Compound & Case & Method & Remark & Reaction energy from separated reactants to adsorbed products [eV] & E_des of the gaseous product [eV] \\
\hline
H-terminated 4H-SiC(000-1) (one H per surface C atom) & etch step (*Si)3CH + NF2(g) → (*Si)3C• + NHF2(g) (NF2• taking H), 0.98 nm² cell & r2SCAN+rVV10 & not checked against measurements; on the hexagonally stacked one of this polytype's two terraces; the product is barely a minimum & 0.63 & 0.51 \\